Formula  Theory  Remark  Shortest bond from adsorbate Si to surface Nb [Å]  Shortest bond from adsorbate Br to surface Nb [Å]  C-H bond length within the adsorbate [Å]  C-Si bond length within the adsorbate [Å]  Longest Si-Br bond length within the adsorbate [Å]
SiBr2CH3 adsorbate on NbSi2(10-12), Si-terminated  rev-vdW-DF2  some starts fell apart, so it may be short-lived  2.59  3.00  1.10  1.88  2.42